DFT results

Compound  Symmetry  Functional  Result  observed
cubic NaBr (110) on an orthorhombic InS (101) substrate  -  r2SCAN+rVV10  work of interfacial separation 0.374 J m-2; minimum atom–atom distance between film and substrate 2.81 Å; interface dipole (ID) -0.670 eV  -
tantalum cobalt silicide Ta8CoSi3  #124  r2SCAN  enthalpy of formation -0.51 eV atom⁻¹  -
YGa2  P42/mmc  r2SCAN  net spin moment 0.00 μB per atom  -
Mg–Si (100) interface  -  r2SCAN with HSE06 band edges  electron injection barrier 0.236 eV; hole injection barrier 0.883 eV  Mg on Si: Schottky barrier for electrons 0.6 eV (300 K, n-type; average where reported values spread), Schottky barrier for holes 0.56 eV (single crystal, (111) face, p-type, C-V)
zircon-type HfSiO4 (101) on a monoclinic HfS3 (001) substrate  -  r2SCAN+rVV10  work of interfacial separation 0.467 J m-2; minimum atom–atom distance between film and substrate 2.90 Å; interface dipole (ID) 0.717 eV  -
YF3 (010) covered by Hf (0001)  -  r2SCAN+rVV10  interlayer distance at the interface 1.33 Å  -
hafnium tantalum carbide HfTaC  #166  r2SCAN  average volume per atom 14.9 Å3/atom  -
CoSi2–CdTe (001) interface  -  r2SCAN  interface energy 1.38 J m-2  -
I41/amd LuPO4(110) on P42/mnm SnO2(101)  -  r2SCAN+rVV10  work of interfacial separation 1.24 J m-2; minimum atom–atom distance between film and substrate 2.10 Å; interface dipole (ID) 0.0261 eV  -
film of tetragonal BaWO4 (101) on chalcopyrite CuBS2 (101)  -  r2SCAN+rVV10 with HSE06 band edges  VBO (BaWO4 − CuBS2) -2.77 eV; CBO (BaWO4 − CuBS2) 0.712 eV  -
cubic PbTe (100) on a tetragonal Rb2CaH4 (001) substrate  -  r2SCAN+rVV10  work of interfacial separation 0.392 J m-2; minimum atom–atom distance between film and substrate 2.96 Å; interface dipole (ID) 1.88 eV  -
film of hexagonal CdSe (11-20) on tetragonal PtS (112)  -  r2SCAN+rVV10 with HSE06 band edges  VBO (CdSe − PtS) -0.424 eV; CBO (CdSe − PtS) -0.533 eV  -